compound; symmetry; system; theory; result
CsBa₂I₅; Cmcm; temperature: 300; Boltzmann equation in r²SCAN; r2SCAN Boltzmann-equation mean phonon linewidth relative to frequency at room temperature 6.87 %
ZrAl₃C₃; P6₃/mmc; -; r2SCAN meta-GGA; "lowest principal plasma energy 0.94 eV; ω_p,mid/ω_p,max (principal values) 1; solar absorptance of a flat surface 57 %; T_vis (daylight, 10 nm thick film) 61 %; LSPR quality factor −ε′/ε″ (λ = 633 nm) 0.00; R at 633 nm 20 %"